Simulation summary

Task: estimate the LDA result for a chlorine-on-tellurium substitution (Cl(Te)) in Hg2SeTe [P-4m2, #115] (Cl doping level: 25%).
Answer: calculated gap between filled and empty levels 0.000 eV

Task: estimate the r²SCAN result for Pt substituting for Cu in chalcopyrite CuInS2 [I-42d] (25% Pt).
Answer: calculated gap between filled and empty levels 0.000 eV

Q: What does r²SCAN give for a lead-on-rhodium substitution (Pb(Rh)) in RhZnScO4 [Imma, #74] (sublattice concentration 1/4) (remark: doubtful: the moment doesn't fit the electron count, so bands are partly filled on this k-mesh)?
A: The calculated gap between filled and empty levels is 0.000 eV.

Q: What does LDA give for a neutral Sn vacancy (site 2 of 2) in Sn3Si3N8 [C2] (28-atom cell)?
A: The calculated gap between filled and empty levels is 0.000 eV.

Task: estimate the r2SCAN+rVV10 result for a gallium-on-silicon substitution (Ga(Si)) (site 1 of 3) in Co12Zr2Si7 [P-6, #174] (sublattice concentration 1/14).
Answer: calculated gap between filled and empty levels 0.000 eV

Task: estimate the vdW-DF3-opt2 result for Sn substituting for In in InAlBi2 [I-42d] (1 in 8).
Answer: calculated gap between filled and empty levels 0.000 eV

Task: estimate the N12 result for a phosphorus-on-sulfur substitution (P(S)) in MoSCl3 [P-1, #2] (sublattice concentration 1/8).
Answer: calculated gap between filled and empty levels 0.135 eV

Task: estimate the vdW-DF2 result for a palladium-on-tin substitution (Pd(Sn)) in kesterite-type copper zinc tin sulfide (sublattice concentration 1/4).
Answer: calculated gap between filled and empty levels 0.000 eV

Task: estimate the PBEsol+D3 result for a germanium-on-gallium substitution (Ge(Ga)) (site 1 of 2) in Ga2In5As7 [R3m, #160] (Ge doping level: 16.7%).
Answer: calculated gap between filled and empty levels 0.000 eV

Q: What does RS-DDH give for a scandium-on-titanium substitution (Sc(Ti)) in TiZrBa2O6 [P4mm, #99] (sublattice concentration 1/4)?
A: The calculated gap between filled and empty levels is 0.000 eV.

Task: estimate the LDA result for lonsdaleite germanium.
Answer: calculated gap between filled and empty levels 0.076 eV

Task: estimate the r²SCAN result for a neutral manganese antisite on the uranium site (Mn(U)) in MnUBa2O6 [Fm-3m, #225] (40 atoms per supercell).
Answer: calculated gap between filled and empty levels 0.000 eV

Q: What does r²SCAN give for a phosphorus-on-selenium substitution (P(Se)) (site 2 of 4) in Ge8S3Se4Te [Cm, #8] (sublattice concentration 1/12)?
A: The calculated gap between filled and empty levels is 0.000 eV.

Q: What does HSE06+SOC give for a chromium-on-boron substitution (Cr(B)) in w-boron nitride [P63mc, #186] (sublattice concentration 1/24)?
A: The calculated gap between filled and empty levels is 2.075 eV, the net spin moment of the cell is 2.997 μB, the largest spin moment on one atom is 2.716 μB and the largest orbital moment on one atom, in size is 0.883 μB.

Task: estimate the mBEEF result for O substituting for F in K2PdF4 [P4/mmm] (1 in 16).
Answer: calculated gap between filled and empty levels 0.997 eV

Task: estimate the GGA-PBEsol result for a neutral indium vacancy defect (Vac(In)) (site 1 of 3) in AlIn6PAs6 [Imm2, #44] (28 atoms per supercell).
Answer: calculated gap between filled and empty levels 0.000 eV

Q: What does HSE give for Pb substituting for Si (site 2 of 2) in SiSe2 [P21/c] (1 in 8)?
A: The calculated gap between filled and empty levels is 1.514 eV.

Q: What does rev-vdW-DF2 give for a tantalum-on-tellurium substitution (Ta(Te)) in β-gallium(II) telluride (sublattice concentration 1/16)?
A: The calculated gap between filled and empty levels is 0.000 eV.

Task: estimate the r²SCAN result for the neutral oxygen self-interstitial (O(i)) in IrWHf2O8 [Cmmm, #65] (24 atoms per supercell) (remark: doubtful).
Answer: calculated gap between filled and empty levels 1.187 eV

Task: estimate the MS2 result for a neutral indium antisite on the arsenic site (In(As)) (site 2 of 2) in In3P2As [Pm, #6] (24 atoms per supercell).
Answer: calculated gap between filled and empty levels 0.000 eV

Task: estimate the HSE result for Mo substituting for V in Ta2NbVN4 [P-6m2] (1 in 4).
Answer: calculated gap between filled and empty levels 0.000 eV

Q: What does N12 give for Fe substituting for Ni (site 1 of 2) in Ni3Se4O10Cl2 [C2/m] (11.1% Fe) (remark: not the ground state)?
A: The calculated gap between filled and empty levels is 0.066 eV.

Q: What does SOGGA11-X give for W substituting for La in MgLa2GeO6 [R-3] (1 in 6)?
A: The calculated gap between filled and empty levels is 4.971 eV, the net spin moment of the cell is 3 μB and the largest spin moment on one atom is 2.308 μB.

Task: estimate the r2SCAN+D3(BJ)-ATM result for a neutral N vacancy in Zn4P6N12Se [I-43m] (46-atom cell).
Answer: calculated gap between filled and empty levels 0.999 eV

Task: estimate the HSE result for Ni substituting for W in 2H-WTe2 [P63/mmc] (1 in 8).
Answer: calculated gap between filled and empty levels 0.000 eV

Task: estimate the LDA result for a neutral Rh vacancy in CdRh2O4 [Fd-3m] (28-atom cell) (remark: doubtful: the moment doesn't fit the electron count, so bands are partly filled on this k-mesh).
Answer: calculated gap between filled and empty levels 0.000 eV

Task: estimate the HSE result for the neutral antimony self-interstitial (Sb(i)) in Al8P6AsSb [Amm2, #38] (32 atoms per supercell).
Answer: calculated gap between filled and empty levels 0.000 eV

Q: What does DD-RSH-CAM give for the neutral lead self-interstitial (Pb(i)) in PbBrI [R-3m, #166] (24 atoms per supercell)?
A: The calculated gap between filled and empty levels is 1.615 eV.

Q: What does HSE give for a neutral fluorine vacancy defect (Va(F)) (site 1 of 2) in VNaCs2F6 [R-3m, #166] (40 atoms per supercell)?
A: The calculated gap between filled and empty levels is 0.055 eV, the net spin moment of the cell is 9 μB and the largest spin moment on one atom is 2.153 μB.

Q: What does CAM-B3LYP give for a silicon-on-carbon substitution (Si(C)) in Sc4CSn2 [I4/mmm, #139] (sublattice concentration 1/5)?
A: The calculated gap between filled and empty levels is 0.000 eV.

Q: What does HSE give for a neutral Sn vacancy in a sheet of LiSnBr3 (20-atom cell)?
A: The calculated gap between filled and empty levels is 1.899 eV.

Q: What does HSE give for a neutral Ga vacancy (next to 4 P) in In2Ga2P3As [Amm2] (32-atom cell)?
A: The calculated gap between filled and empty levels is 0.000 eV.